| formula | symmetry | system | theory | remark | result |
|---|---|---|---|---|---|
| ZnMgSSe | Pmm2, no. 25 | (010) biaxial strain, ε = +1.6% | PBE | - | mean electron mass 0.18 m_e |
| B2 RuAl | Pm-3m | -1% biaxial strain in the (001) plane | PBE | - | density of states within about 0.2 eV of the Fermi level 0.791 states/eV per atom; mean Fermi velocity 5.539 10⁵ m/s; Drude plasma energy (mean over directions) 7.749 eV; Drude plasma energy (in the basal plane) 7.742 eV; Drude plasma energy (along c) 7.762 eV; resistivity times mean free path, ρλ (mean over directions) 5.609 10⁻¹⁶ Ω m² |
| ordered Sc₀.₅In₀.₅N | P3m1, no. 156 | - | PBEsol | - | energy of formation -0.90 eV/atom |
| ordered Al₀.₇₅Ga₀.₂₅P | P-43m, no. 215 | - | revPBE+D3 | doubtful: it includes the strain energy of another functional's geometry | energy of formation -0.60 eV/atom |
| WHfTaC₃ | I4mm, no. 107 | - | PET-OMAD-S (machine-learned potential) | - | volume 11.1 Å³/atom |
| fluorite-type GeO₂ | - | - | LDA | doubtful | density of states within about 0.2 eV of the Fermi level 0.028 states/eV per atom |
| ordered Ga₀.₇₅Al₀.₂₅Sb | P-43m, no. 215 | - | PBEsol | doubtful: the gap is so narrow that the bands may be inverted | hole mass (harmonic mean over directions) 0.051 m_e |
| CuTi | Pmma, no. 51 | - | LDA | - | calculated band gap 0.00 eV |